Ga7PAs2Sb4 in Imm2, Sn substituting for As (site 2 of 2), 1 in 4 by PBEsol → calculated electronic gap between occupied and empty levels 0.000 eV